| compound | functional | remark | thermochemical threshold energy at 0 K [eV] |
|---|---|---|---|
| the gas-phase ion-pair formation e⁻ + VCl3(NMe2) → VCl2(NMe2)⁺ + Cl⁻ + e⁻ | CCSD(T)//ωB97X-D3(BJ) | not checked against measurements; some of this molecule's thresholds have a large triples correction; spin-contaminated | 7.96 |